Calculated properties

Crystal  Symmetry  Case  Method  Remark  Result
ε-InSe  -  -1% uniaxial deformation along [0001]  PET-MAD-S 1.6+D3(BJ) (machine-learned potential)  -  atomic volume 29.1 Å^3/atom
hafnium zirconium nitride HfZr3N2  Amm2, no. 38  -  SevenNet-l3i5 (machine-learned potential)  -  E_f -1.26 eV per atom
IrN2  P21/c  -0.75% uniaxial strain along [100]  GGA-PBEsol  without LO-TO splitting  highest Γ-point phonon frequency 892 cm-1
ScZnAlO4  R3m  -  PET-OMAD-S (machine-learned potential)  -  elastic tensor component C44 58.56 GPa; ν_VRH 0.335; longitudinal wave velocity of the polycrystalline aggregate 7.788 km/s; transverse sound velocity vt of the polycrystalline aggregate 3.878 km/s; Debye temperature ΘD from the average sound velocity 586.7 K
lithium nitride LiN3  R-3m, no. 166  -  WC  doubtful  harmonic average of the effective mass of holes over crystal directions 2.005 m0
Zn2HgMgTe3Se  Cm, no. 8  -  SevenNet-0 (machine-learned potential)  -  atomic volume 30.8 Å^3/atom
Mo-Rh compound MoRh  P21/m, no. 11  -  optB86b-vdW  -  N(E) within ~0.2 eV of EF 0.788 states/eV per atom; Fermi velocity averaged over the Fermi surface 5.020 10⁵ m/s
Cd3Mg2Se2S3  Cm, no. 8  -  PET-OMat-S (machine-learned potential)  -  E_f -0.92 eV per atom